Crystal & System & Theory & Remark & Result \\
\hline
amorphous InGaZnO$_{4}$ cooled from the melt at 270 K/ps & In atom (bonded to 5 O at 2.03 to 2.29 Å), quenched sample no. 3, free of defects & r²SCAN with semicore states & such values missed their lab check, which had only other elements; a learned potential made the glass & quadrupole coupling C_Q of ¹¹⁵In -236 MHz \\
non-crystalline SiO$_{2}$ with 4.1 surface OH groups per square nanometer & reaction O-H* + MoOCl4 → O-MoOCl3* + HCl, 1.45 nm² supercell & optB88-vdW//r²SCAN+rVV10 & r2SCAN+rVV10 missed its lab check on barriers; one patch of a glass that a learned potential made; the slab has a lower form & activation barrier (from the adsorbed state) 0.53 eV; transition-state energy (relative to the separated reactants) -0.42 eV \\
cyclo[C(C(C)(CH$_{3}$))CCHC(CH$_{3}$)(O)CHCH](ads) → cyclo[C(C(C)(CH$_{2}$))CCHC(CH$_{3}$)(O)CHCH](ads) + H(ads) on Ru(10$\bar{1}$1) & - & harmonic transition-state theory on RPBE//rev-vdW-DF2 & - & log10 of the forward rate constant in s⁻¹ (200 °C) 5.6; log10 of the forward rate constant in s⁻¹ (300 °C) 6.8; log10 of the forward rate constant in s⁻¹ (400 °C) 7.7; log10 of the backward rate constant in s⁻¹ (300 °C, per site at unit coverages) 6.2 \\
surface-hydroxylated m-HfO$_{2}$($\bar{1}$11) (2.3 OH_t and 2.3 OH_br per nm²) & Si atom (bonded to 2 N and 2 C) of intact adsorbed SiMe2(NMe2)2, surface concentration Γ = 0.76 nm⁻² & r²SCAN on r²SCAN+rVV10 geometries & - & Bader charge of Si (ground state) 2.91 e; Bader charge of Si (with the core hole, counting its charge) 2.34 e; adsorbate's gain of Bader electrons with the core hole (which overstates the charge transfer) 0.11 \\